Computed values

reaction Rh(EtCp)(chd)* → Rh(cyclo[C(CHCH3)CHCHCHCH])(chd)* + H* on Rh(111) precovered with 1.3 (EtCp) per nm², 1.57 nm² cell, chd: 1,3-cyclohexadiene
functional: harmonic transition-state theory on r²SCAN+rVV10//rev-vdW-DF2
remark: the same calculation in rev-vdW-DF2 missed its lab check on clean surfaces' barriers; the slab's lower magnetic state isn't used; may be too fast, as any rise to the separated fragments isn't counted
log10 of the forward rate coefficient in s⁻¹ at 200 °C: 10.2
log10 of the forward rate coefficient in s⁻¹ at 300 °C: 10.7
log10 of the forward rate coefficient in s⁻¹ at 400 °C: 11.0

hydroxylated anatase TiO2(001) with 4.7 terminal OH/nm², reaction O-H* + MgCp2 → O-Mg(C5H5)* + CpH (first ligand exchange), 1.28 nm² supercell
functional: RPBE//r²SCAN+rVV10
remark: not checked against measurements; a structure isn't fully relaxed
E_ads of the unreacted molecule (negative = bound): 0.32 eV